First-principles data

PBEsol ΔSCF on r²SCAN+rVV10 geometries run on bare Ru(0001), surface Ru atom (bonded to 9 Ru; level with the surface's top heavy atom; one of 16 alike) finished: Ru 3d5/2 binding energy (referenced to the Fermi level, calibrated to one measured line) = 279.67 eV, Ru 3d5/2 binding energy shift relative to the substrate peak = -0.33 eV
RPBE ΔSCF on r²SCAN+rVV10 geometries run on clean RuAl(110) surface, surface Ru atom (bonded to H, 6 Al and 4 Ru, and to C of the adsorbate; level with the adsorbate-free surface's top heavy atom; one of 4 alike) beside intact adsorbed Ta(NMe2)5, surface coverage 1.00 nm⁻² (remark: its lab check passed, but had no case like this; its calibration, in a metal, may not carry over; at best metastable, as a reacted form is lower) finished: Ru 3d5/2 binding energy (referenced to the Fermi level, calibrated to one measured line) = 278.66 eV